Crystal & System & Functional & Remark & Adsorption energy, negative when adsorption is favourable [eV] \\
\hline
SiMe3Cl adsorbed on α-cristobalite SiO2(101) with 2.4 OSiMe3 and 2.4 OH per nm² & not dissociated, surface concentration 0.61E14 cm-2 & rev-vdW-DF2//r2SCAN+rVV10 & not checked against measurements; one of several forms of this termination & -0.36 \\
TaF$_5$ adsorption on Si(100)-2×1 with a single H on each atom of every dimer & not dissociated, surface concentration 0.85E14 cm-2 & ωB97M-V//r2SCAN+rVV10 & not checked against measurements; counts from the monomer, though the vapour can be largely dimers & -0.62 \\
SiH4 adsorbed on fluorinated α-Al2O3(0001), with 15.3 bridging F per nm² & coverage 0.73 per nm², intact & RPA@PBEsol//r2SCAN+rVV10 & not checked against measurements & -0.10 \\
pyridine adsorbed on fluorinated monoclinic HfO2(-111), with 18.3 F per nm² & not dissociated, surface concentration 0.76E14 cm-2 & r2SCAN+rVV10 & not checked against measurements; the surface is metastable, as it has a lower form; a bond of the surface opens & -1.45 \\